crystal & symmetry & method & strongest Raman line [cm-1] & strongest Raman line percent of area & strongest Raman line efficiency [×10⁻⁹ per cm per sr] & total Raman efficiency [×10⁻⁹ per cm per sr] & mean electronic permittivity \\
\hline
Y$_3$GaS$_6$ & Cmc2$_1$ & DFT-r2SCAN & 255 & 7 & 130 & 1800 & 5.94 \\